Computed values

- Sc3AgO in Cmcm: r2SCAN saturation magnetization 0.044 T, spin polarisation P(EF) -11 %
- CsPtH2F8 in P-1: r²SCAN shifted to the HSE06 gap n (λ = 589 nm, E at 27° to a) 1.51, n (λ = 589 nm, E at 57° to b) 1.70, n at 589 nm along the indicatrix axis 11° from the crystallographic c axis 1.72
- CaFe2CmO6 in P-1: r²SCAN+U average QTAIM charge of Ca 1.61 e, average QTAIM charge of Fe 1.93 e, average Bader charge of Cm 2.14 e, average QTAIM charge of O -1.27 e
- PdCuAs in I4mm: r2SCAN magnitude of e²qQ/h at the As site 46.4 MHz, highest ν_NQR(As) 23.2 MHz
- NbRuPtCu in Pmmm: r2SCAN Fermi-level density of states 0.21 per eV per atom
- LaRuGa2 in P21/m: r2SCAN plasma frequency ωp 2.94 eV, rms electron group velocity at EF 4.02 ×10⁵ m/s, electrical resistivity times electron MFP 24.5 ×10⁻¹⁶ Ω m², minimum plasma frequency 2.72 eV, ħω_p (max) 3.05 eV, best-axis ρλ 23.9 ×10⁻¹⁶ Ω m²
- LaAlV2O8 in P-3m1: r2SCAN average QTAIM charge of La 2.26 e, average QTAIM charge of Al 2.61 e, average QTAIM charge of V 2.28 e, average QTAIM charge of O -1.18 e
- Hf2V3Ru in P63/mmc: r2SCAN ΔEf -0.32 eV per atom
- Zr6Co2Ga in Immm: r2SCAN Ga 4p electron count per atom (filled states) 2.6, gallium 4p band centre (filled states only, Fermi level at zero) -2.36 eV
- Cs2ReO2F4 in C2/m: HSE06 calculated minimum vertical gap between the valence and conduction bands 3.83 eV
- Sc4RhZn2Al in R-3m: r2SCAN bulk modulus B 95 GPa
- La2Rh3ZnSi4 in P-4m2: r2SCAN La 5d partial density of states at the Fermi level per eV per La atom 0.65, La 4f partial density of states at the Fermi level per eV per La atom 0.080, Rh 4d partial density of states at the Fermi level per eV per Rh atom 0.56, Zn 3d partial density of states at the Fermi level per eV per Zn atom 0.020, Si 3p partial density of states at the Fermi level per eV per Si atom 0.45